Task: estimate the PET-OMAD-S (machine-learned potential) result for Pb2SnSe3 [Cmcm].
Answer: energy per atom referenced to the P2/m atomic arrangement -0.628 meV atom⁻¹

Task: estimate the rSCAN result for TaNbO5 [Amm2] (remark: doubtful: it includes the strain energy of another functional's geometry).
Answer: energy per atom referenced to the P2/m atomic arrangement -0.579 meV atom⁻¹

Q: What does revPBE give for TaNbW2 [C2/m] (ordered, space group C2/m, 44% unlike pairs) (remark: doubtful: it includes the strain energy of another functional's geometry)?
A: The energy per atom referenced to the P2/m atomic arrangement is -3.970 meV atom⁻¹.

Task: estimate the PET-OMAD-S (machine-learned potential) result for W3Mo [P-1].
Answer: energy per atom referenced to the P2/m atomic arrangement -0.475 meV atom⁻¹

Task: estimate the DFT (PBE) result for Sn2GeSiO8 [C2/m] (remark: doubtful: it includes the strain energy of another functional's geometry).
Answer: energy per atom referenced to the P2/m atomic arrangement -13.75 meV atom⁻¹

Task: estimate the optB88-vdW result for HfTa2C3 [C2/m] (remark: doubtful: it includes the strain energy of another functional's geometry).
Answer: energy per atom referenced to the P2/m atomic arrangement -8.426 meV atom⁻¹

Task: estimate the r2SCAN+D3(BJ) result for SnSi3O8 [P2/m] (Pm ordering) (remark: doubtful: it includes the strain energy of another functional's geometry).
Answer: energy per atom referenced to the P2/m atomic arrangement 0.011 meV atom⁻¹